Calculated properties

Within r2SCAN+rVV10, the 180-degree domain wall lying in (100) in ferroelectric Pca21 Hf0.5Zr0.5O2 (with the tetragonal pattern kept and the polar layers in register, cations ordered in planes that alternate along a) is found to have an average bond length of Hf in the domain interior of 2.144 Å, an average bond length of Zr in the domain interior of 2.159 Å, a Hf mean bond length (domain wall) of 2.140 Å, a Zr mean bond length (domain wall) of 2.154 Å, a d_mean(Zr) at the domain-wall-motion transition state of 2.160 Å and a d_mean(Hf) at the domain-wall-motion transition state of 2.158 Å.